r2SCAN meta-GGA gives InGeSbO₆ [P4₂nm] a cell volume per atom of 11.2 Å³/atom.
r2SCAN meta-GGA gives Ca2PaH8 [Immm] a μ_Pa of 0.70 μB.
r²SCAN+rVV10 gives C₅H₉N₃O [P2₁/c] a zz component of the O electric-field-gradient tensor in its principal axis system of -15.9 ×10²¹ V/m², an oxygen electric field gradient (EFG) asymmetry parameter of 0.99, an abs(C_Q) for O of 9.82 MHz and a highest nuclear quadrupole resonance frequency of oxygen of 2.60 MHz.
r2SCAN meta-GGA gives ThRh2Cd [P4/mmm] a Th 6d projected DOS at the Fermi level (states/eV per Th atom) of 0.31, a Th 5f projected DOS at the Fermi level (states/eV per Th atom) of 0.076, a Rh 4d projected DOS at the Fermi level (states/eV per Rh atom) of 0.11 and a Cd 4d projected DOS at the Fermi level (states/eV per Cd atom) of 0.011.
r2SCAN meta-GGA predicts that TiMnCoPt [Pmmm] has a DOS at E_F with SOC of 0.50 per eV per atom and an E_coh (SOC) of 4.99 eV/atom.
r2SCAN meta-GGA predicts that Sr₃Ni₄Al₂ [C2/m] has a zz component of the Al electric-field-gradient tensor in its principal axis system of 3.49 ×10²¹ V/m², an aluminum electric field gradient (EFG) asymmetry parameter of 0.35, an abs(C_Q) for Al of 12.4 MHz and a highest nuclear quadrupole resonance frequency of aluminum of 3.62 MHz.
r²SCAN+rVV10 gives C₁₅H₂₂O [P2₁] an elastic constant C11 of 15.1 GPa, an elastic constant C12 of 8.1 GPa, an elastic constant C13 of 7.3 GPa, an elastic constant C22 of 18.8 GPa, an elastic constant C23 of 11.1 GPa and an elastic constant C33 of 24.4 GPa.
r2SCAN meta-GGA predicts that SrPdGa [P2₁/c] has a Sr 4d projected DOS at the Fermi level (states/eV per Sr atom) of 0.27, a Pd 4d projected DOS at the Fermi level (states/eV per Pd atom) of 0.12, a Ga 4s projected DOS at the Fermi level (states/eV per Ga atom) of 0.030 and a Ga 4p projected DOS at the Fermi level (states/eV per Ga atom) of 0.55.
r2SCAN meta-GGA predicts that Cu₃(PO₄)₂ [R3] has a heat of formation of -1.58 eV/atom. Experimentally, Cu3(PO4)2 (P-1) has a formation enthalpy of -2231.4 kJ/mol (298 K).
r2SCAN meta-GGA predicts that YZrNi2P2 [P63/mmc] (remark: metallic, and in good metals electrons carry most of the heat) has a ratio of bulk to shear moduli (K/G) of 1.79, a speed of sound (longitudinal) of 6.56 km/s, a shear sound velocity of 3.71 km/s, an average sound speed v_avg of 4.13 km/s, a Debye temperature T_D of 490 K and a minimum lattice thermal conductivity κ_min of 1.2 W/m-K.
r²SCAN+rVV10 predicts that K₃La₃PaS₈ [R3̄m] has a magnitude of the spin contribution to the protactinium magnetic moment in the presence of SOC of 0.81 μB and a net spin magnetic moment including spin–orbit interaction of 0.93 μB per formula unit.
r2SCAN meta-GGA predicts that Cu₄MnSe₄ [I4̄2m] has an elastic constant C11 of 91.4 GPa, an elastic constant C12 of 52.6 GPa, an elastic constant C13 of 55.9 GPa, an elastic constant C33 of 99.6 GPa, an elastic constant C44 of 29.8 GPa and an elastic constant C66 of 33.5 GPa.
r2SCAN meta-GGA gives Y₂AuIn [P4/mmm] a cell volume per atom of 24.9 Å³/atom.
r²SCAN + spin-orbit coupling gives alpha-YSF a valence-band split-off energy of 0.13 eV, a spin-orbit-induced spin splitting in the valence band of 0.00 meV, a linear spin-splitting coefficient for holes of 0.00 eV Å, a spin-orbit-induced spin splitting in the conduction band of 0.00 meV and a conduction-band spin-splitting coefficient α of 0.00 eV Å.
r2SCAN meta-GGA gives Mg₃Pd₂Ga₃ [Cmcm] an absorption cross section per particle volume (C_abs/V) for a small sphere immersed in water, 400 to 700 nm of 20 μm²/μm³ and an absorption cross section per particle volume (C_abs/V) for a small sphere immersed in water, 700 to 1350 nm of 2.6 μm²/μm³.
r²SCAN+rVV10 predicts that C₅H₈CuO₅ [P2₁/c] has a ratio of bulk to shear moduli (K/G) of 1.99, a speed of sound (longitudinal) of 4.38 km/s, a shear sound velocity of 2.40 km/s, an average sound speed v_avg of 2.68 km/s, a Debye temperature T_D of 390 K and a minimum lattice thermal conductivity κ_min of 1.2 W/m-K.
r2SCAN meta-GGA predicts that TaMnFeGa [F4̄3m] has an average partial charge on tantalum by Bader partitioning of 0.58 e, an average partial charge on manganese by Bader partitioning of 0.04 e, an average partial charge on iron by Bader partitioning of -0.28 e and an average partial charge on gallium by Bader partitioning of -0.34 e.
r²SCAN+rVV10 gives SrPtCl6 [C2/c] a heat of formation of -1.55 eV/atom.
r2SCAN meta-GGA gives Pt2AuIn [P4/mmm] a real part of the dielectric constant at a wavelength of 633 nm of -7.7 and an ε″(633 nm) of 25.
r2SCAN meta-GGA gives NbV₂Sn [P4/mmm] an imaginary part of the interband dielectric function at 0.5 eV of 43, an imaginary part of the interband dielectric function at 0.75 eV of 26, an imaginary part of the interband dielectric function at 1 eV of 33, an imaginary part of the interband dielectric function at 1.25 eV of 28, an imaginary part of the interband dielectric function at 1.5 eV of 34 and an imaginary part of the interband dielectric function at 2 eV of 30.
r2SCAN meta-GGA predicts that LaCo2Al9 [P6/mmm] has an abs(C_Q) for Co of 30.6 MHz and a highest nuclear quadrupole resonance frequency of cobalt of 6.57 MHz.
r²SCAN+U predicts that Ga₂V₃O₈ [C2/c] has a shear modulus of elasticity of 70.7 GPa, a modulus of elasticity of 186 GPa, a Poisson's ratio (μ) of 0.32, a mass per unit volume of 4.98 g/cm^3, a K of 169 GPa and a universal anisotropy index (5G_V/G_R + K_V/K_R − 6) of 0.16.
r2SCAN meta-GGA gives Ba₂Ru₂Ga₅ [P4/mmm] a real part of the dielectric constant at a wavelength of 633 nm of 7.5 and an ε″(633 nm) of 8.9.
r2SCAN meta-GGA gives Ni₄FeS₄ [I4̄2m] a magnetic moment per atom of 0.01 Bohr magnetons per atom.
r²SCAN+U gives CaCo₂(PO₄)₂ [P1̄] a zz component of the Ca electric-field-gradient tensor in its principal axis system of -1.82 ×10²¹ V/m², a calcium electric field gradient (EFG) asymmetry parameter of 0.81, an abs(C_Q) for Ca of 1.80 MHz and a highest nuclear quadrupole resonance frequency of calcium of 0.359 MHz.
r²SCAN+U predicts that KCo₃Fe(PO₄)₃ [Pnnm] has a 3p-projected electron count per K site in the occupied bands of 6.0, an occupied K 3p band center relative to the valence band maximum of -12.87 eV, a 3d-projected electron count per Co site in the occupied bands of 7.2, an occupied Co 3d band center relative to the valence band maximum of -3.56 eV, a 3d-projected electron count per Fe site in the occupied bands of 6.2 and an occupied Fe 3d band center relative to the valence band maximum of -3.34 eV.
r2SCAN meta-GGA predicts that CuTiTaS4 [Imma] has a barycentre of the filled part of the S 3p band referenced to the Fermi energy of -4.54 eV.
r2SCAN meta-GGA gives NbSeBr [R3m] an electron effective mass for density of states calculations of 5.3 m_e, an effective conduction band density of states (300 K) of 3.1e+20 cm^-3, a spacing of the two lowest conduction bands in the spin channel of the CBM of 0.06 eV, an energy distance to the bottom of the conduction band of opposite spin of 0.15 eV, a hole effective mass of 7.2 m_e and an effective hole mass for density of states calculations of 8.6 m_e.
HSE06 hybrid DFT gives Li2Y2USe6 [C2/m] a theoretical E_gap of 2.37 eV.
r2SCAN meta-GGA gives CaCdSnO₄ [Imma] a heat of formation of -2.09 eV/atom.
r²SCAN shifted to the HSE06 gap predicts that Sr10MgRu4O20 [I4/m] has a theoretical absorption onset relative to the band gap of 0.12 eV, a direct absorption onset at α = 10 μm⁻¹ of 1.20 eV, a direct absorption coefficient at 589 nm of 27 per μm and an ideal PCE at 0.5 μm absorber thickness (direct transitions only) of 23.7 %.
r²SCAN+U predicts that Ag₅Co₂F₁₂ [C2/m] has an elastic constant C46 of 4.2 GPa.